r2SCAN+rVV10 gives tricarbonyl(2,3-dimethylbutadiene)ruthenium adsorbed on a full inhibitor layer of (dimethylamino)trimethylsilane (bound by SiMe3(NMe2) → SiC5H14N* + ½ H2; 1.9 per nm²), less one molecule per cell, on clean ruthenium (0001) surface (1.57 nm² surface unit cell) a shortest distance from the molecule's C to the surface's Ru of 1.92 Å, an elevation of the precursor's Ru above the highest non-hydrogen atom of the undisturbed layer of -2.3 Å and an adsorbate net charge from Bader analysis of -1.54 e.